1. monoclinic W$_2$MoSi$_6$ [C2/m, monoclinic], (010) in-plane biaxial strain of +0.5%: MACE-MPA-0 (machine-learned potential) frequency of the lowest Γ-point optical mode (negative values denote imaginary frequencies) 117.0 cm⁻¹
2. WTe$_2$, 2D slab: CHGNet 0.3.0 (machine-learned potential) frequency of the lowest Γ-point optical mode (negative values denote imaginary frequencies) 85.07 cm⁻¹
3. monoclinic InSe [C2/m, monoclinic]: vdW-DF-cx frequency of the lowest Γ-point optical mode (negative values denote imaginary frequencies) 48.95 cm⁻¹
4. MnCoPd [P3m1]: SevenNet-0 (machine-learned potential) frequency of the lowest Γ-point optical mode (negative values denote imaginary frequencies) 105.7 cm⁻¹
5. orthorhombic SrCoOTe [Cmcm, orthorhombic]: PBEsol frequency of the lowest Γ-point optical mode (negative values denote imaginary frequencies) 34.42 cm⁻¹
6. orthorhombic K$_2$CuAs [Cmcm, orthorhombic], pressurized to 3 GPa: PBE frequency of the lowest Γ-point optical mode (negative values denote imaginary frequencies) 78.06 cm⁻¹
7. tetragonal MoNbCo$_6$ [P4/mmm, tetragonal]: SevenNet-l3i5 (machine-learned potential) frequency of the lowest Γ-point optical mode (negative values denote imaginary frequencies) 108.6 cm⁻¹
8. L10 FeNi [P4/mmm, tetragonal], (001) in-plane biaxial strain of +1%: PBEsol frequency of the lowest Γ-point optical mode (negative values denote imaginary frequencies) 212.8 cm⁻¹
9. tetragonal Tl$_2$CdGeTe$_4$ [I$\bar{4}$2m, tetragonal], uniaxially strained by +2% along [001]: r2SCAN frequency of the lowest Γ-point optical mode (negative values denote imaginary frequencies) 21.39 cm⁻¹
10. monoclinic SnPbSi [Cm, monoclinic]: PET-MAD-S 1.6 (machine-learned potential) frequency of the lowest Γ-point optical mode (negative values denote imaginary frequencies) 33.17 cm⁻¹
11. trigonal Nb$_2$GeC [P3m1, trigonal]: SevenNet-l3i5 (machine-learned potential) frequency of the lowest Γ-point optical mode (negative values denote imaginary frequencies) 44.48 cm⁻¹
12. trigonal Sn$_3$Pb$_3$Si$_2$ [P3m1, trigonal]: PET-MAD-S 1.6 (machine-learned potential) frequency of the lowest Γ-point optical mode (negative values denote imaginary frequencies) 23.20 cm⁻¹
13. Cd2SSe [R3m], +1% biaxial strain in the (0001) plane: SevenNet-0+D3(BJ) (machine-learned potential) frequency of the lowest Γ-point optical mode (negative values denote imaginary frequencies) 36.75 cm⁻¹
14. monoclinic ScAlO$_3$ [C2/m, monoclinic]: MACE-MPA-0 (machine-learned potential) frequency of the lowest Γ-point optical mode (negative values denote imaginary frequencies) 101.9 cm⁻¹
15. NiAs-type CrSb [P6$_3$/mmc, hexagonal], pressurized to 15 GPa: PBE frequency of the lowest Γ-point optical mode (negative values denote imaginary frequencies) 164.7 cm⁻¹
16. Zn2HfSiO6 [R3]: MACE-MPA-0 (machine-learned potential) frequency of the lowest Γ-point optical mode (negative values denote imaginary frequencies) 65.96 cm⁻¹